Formula  Symmetry  Functional  Result
silver platinum uranium sulfide (Ag2Pt2US6)  C2/m  r²SCAN  computed energy gap 0.00 eV
Fe-Pt compound Fe3Pt  Immm  r²SCAN  d ln μ/d ln V of the magnetic moment μ 0.40; bulk modulus (K) 197 GPa
sodium indium plutonium bromide (Na2InPuBr8)  P2/m  r²SCAN+rVV10  net magnetization 0.00 μ_B/atom
MnAm(SeO3)2Cl  P-1  r²SCAN+U  Se 4p orbital occupancy per atom 2.1; normalized first moment of the occupied Se 4p projected density of states about the VBM -6.12 eV; Cl 3p orbital occupancy per atom 5.6; normalized first moment of the occupied Cl 3p projected density of states about the VBM -3.02 eV; O 2p orbital occupancy per atom 4.8; normalized first moment of the occupied O 2p projected density of states about the VBM -4.06 eV
Ca2Y3Si3O13  P63/m  r²SCAN  separation of the two highest valence bands in the VBM spin channel 0.00 eV; depth of the opposite-spin valence-band top below the VBM 0.06 eV
CaRh2Zn9  I41/amd  r²SCAN  ε2 at 3 eV excluding the intraband (Drude) term 12; ε2 at 5 eV excluding the intraband (Drude) term 4.9
Sc3PdGaAl2Ge2  Amm2  r²SCAN  volume per atom 17.4 Å³ per atom
Pt-Ni-Al compound Pt2NiAl  Cmmm  r²SCAN  size of the spin moment per nickel atom with spin-orbit interaction included 0.64 μB; net spin moment μS from a spin-orbit calculation 0.76 μB per formula unit